DFT results

LaPt<sub>2</sub>GeSn (Pmm2)
functional: MS2
remark: doubtful: it includes the strain energy of another functional's geometry
heat of formation: -1.0 eV per atom

TiO<sub>2</sub> (P3<sub>1</sub>21)
functional: GGA-PBE
heat of formation: -3.0 eV per atom
measured: TiO2 (phase not stated): formation enthalpy = -939.7 kJ/mol, or -3.246 eV/atom (298.15 K)

AgAl5Se8 (F-43m)
functional: GGA-PBE
heat of formation: -0.7 eV per atom

InNaO (P4222)
functional: MACE-MPA-0 (machine-learned potential)
heat of formation: -0.8 eV per atom

FeAu4 (R-3m)
functional: MACE-MPA-0 (machine-learned potential)
heat of formation: 0.1 eV per atom

CoPd3Ge2Si2 (Pm)
functional: PW91
remark: doubtful: it includes the strain energy of another functional's geometry
heat of formation: -0.4 eV per atom

Ti<sub>2</sub>N<sub>2</sub>O (Cmc2<sub>1</sub>)
functional: GGA-PBE
heat of formation: -1.9 eV per atom

In2GaAl2P5 (Cm)
functional: SCAN
remark: doubtful: it includes the strain energy of another functional's geometry
heat of formation: -0.5 eV per atom

GeCO<sub>4</sub> (C2)
functional: GGA-PBE
heat of formation: -1.3 eV per atom

Cd<sub>2</sub>SeTe (R-3m)
functional: LDA
heat of formation: -0.3 eV per atom

TiSi2 (Fm-3m)
functional: PW91
remark: doubtful: it includes the strain energy of another functional's geometry
heat of formation: 0.2 eV per atom
measured: TiSi2 (Fddd): formation enthalpy = -42.9 kcal/mol, or -0.62 eV/atom (298 K)

CrFeIr<sub>4</sub>Ge<sub>2</sub> (R-3m)
functional: PET-OMat-S (machine-learned potential)
heat of formation: 0.0 eV per atom

GaScN<sub>2</sub> (P3m1)
functional: GGA-PBEsol
heat of formation: -1.2 eV per atom

Ni<sub>3</sub>Cu<sub>3</sub>InBi (Pm)
functional: SevenNet-l3i5 (machine-learned potential)
remark: doubtful: it relaxed to a cell whose proportions differ from the given one's by over 8%
heat of formation: 0.1 eV per atom

La<sub>2</sub>NiSiSe<sub>6</sub> (P4/mmm)
functional: r²SCAN
heat of formation: -1.1 eV per atom

Re2S3Se (P-3m1)
functional: optB86b-vdW
remark: doubtful: it includes the strain energy of another functional's geometry
heat of formation: -0.3 eV per atom